First-principles data

Zn2Cd3Sn3O8 [C2] by DFT-LDA (remark: doubtful: it includes the strain energy of another functional's geometry) -> ΔH_f -1.22 eV per atom
CdMg5O6 [#12], -0.75% biaxial strain in the (001) plane by GGA-PBE (remark: doubtful) -> directionally averaged hole effective mass (harmonic mean) 3.129 m_0
Y2AlCoO6 [P-6m2] by GGA-PBEsol (remark: not the ground state) -> net magnetization 0.19 Bohr magnetons per atom
wurtzite CdSe [P63mc], -2% uniaxial strain along [0001] by bond-order (force field) (remark: without LO-TO splitting) -> highest Γ-point phonon frequency 231 cm^-1